Calculated properties

| Formula | Symmetry | Method | Remark | Total energy with respect to the I4mm structure [meV/atom] |
|---|---|---|---|---|
| PZT 50/50 | P4mm | PBE | doubtful: it includes the strain energy of another functional's geometry | -11.34 |